Computed values

[PBEsol+DMFT] Y2MnS4 (space group #36), S-site As (site 4 of 4), 1-in-16 replacement (remark: not the ground state): long-time d-shell moment in the paramagnet (maximum over sites) = 4.780 μB, highest instantaneous on-site magnetic moment of the d electrons = 4.803 μB
[PBEsol+DMFT] LiVOsSn (space group #216): long-time d-shell moment in the paramagnet (maximum over sites) = 0.061 μB, highest instantaneous on-site magnetic moment of the d electrons = 1.845 μB
[PBEsol+DMFT] Y2CoZn (space group Fm-3m): long-time d-shell moment in the paramagnet (maximum over sites) = 0.458 μB, highest instantaneous on-site magnetic moment of the d electrons = 1.518 μB
[PBEsol+DMFT] La2MnPd3Sb4 (space group #21) (remark: not the ground state): long-time d-shell moment in the paramagnet (maximum over sites) = 3.508 μB, highest instantaneous on-site magnetic moment of the d electrons = 3.644 μB
[PBEsol+DMFT] Mo2V2S3Te5 (space group P3m1): long-time d-shell moment in the paramagnet (maximum over sites) = 0.756 μB, highest instantaneous on-site magnetic moment of the d electrons = 2.007 μB
[PBEsol+DMFT] Hf3TiIr12 (space group #123), neutral vacant Hf site (site 1 of 2), simulation box of 32 atoms: long-time d-shell moment in the paramagnet (maximum over sites) = 0.000 μB, highest instantaneous on-site magnetic moment of the d electrons = 1.560 μB
[PBEsol+DMFT] Co2FeGe (space group #221): long-time d-shell moment in the paramagnet (maximum over sites) = 2.656 μB, highest instantaneous on-site magnetic moment of the d electrons = 2.842 μB
[PBEsol+DMFT] Sc2Co3Pt (space group R-3m), neutral Sc vacancy, 24-atom cell: long-time d-shell moment in the paramagnet (maximum over sites) = 0.455 μB, highest instantaneous on-site magnetic moment of the d electrons = 1.512 μB
[PBEsol+DMFT] TaTi3C4 (space group #65), neutral vacant C site (next to 2 Ta and 4 Ti), simulation box of 32 atoms: long-time d-shell moment in the paramagnet (maximum over sites) = 0.068 μB, highest instantaneous on-site magnetic moment of the d electrons = 1.512 μB
[PBEsol+DMFT] SrNiAs2 (space group #63): long-time d-shell moment in the paramagnet (maximum over sites) = 0.061 μB, highest instantaneous on-site magnetic moment of the d electrons = 0.981 μB, quasiparticle mass enhancement factor m*/mb = 1.167
[PBEsol+DMFT] V5MoFe4 (110) (space group #123), d_slab = 4.1 Å: long-time d-shell moment in the paramagnet (maximum over sites) = 0.666 μB, highest instantaneous on-site magnetic moment of the d electrons = 2.051 μB, quasiparticle mass enhancement factor m*/mb = 1.599
[PBEsol+DMFT] Co4Ga3Sn (space group #166), neutral Co-on-Ga antisite (8-fold site), simulation box of 32 atoms: long-time d-shell moment in the paramagnet (maximum over sites) = 1.773 μB, highest instantaneous on-site magnetic moment of the d electrons = 1.936 μB
[PBEsol+DMFT] MnFe3N4 (space group #121), neutral Fe-on-Mn antisite, simulation box of 32 atoms: long-time d-shell moment in the paramagnet (maximum over sites) = 1.046 μB, highest instantaneous on-site magnetic moment of the d electrons = 2.180 μB
[PBEsol+DMFT] Co2B (space group I4/mmm): long-time d-shell moment in the paramagnet (maximum over sites) = 0.364 μB, highest instantaneous on-site magnetic moment of the d electrons = 1.475 μB, quasiparticle mass enhancement factor m*/mb = 1.635
[PBEsol+DMFT] ε-Fe3Ge: long-time d-shell moment in the paramagnet (maximum over sites) = 1.321 μB, highest instantaneous on-site magnetic moment of the d electrons = 2.109 μB
[PBEsol+DMFT] V4Al5 (space group I4/mmm): long-time d-shell moment in the paramagnet (maximum over sites) = 0.243 μB, highest instantaneous on-site magnetic moment of the d electrons = 1.905 μB, quasiparticle mass enhancement factor m*/mb = 1.283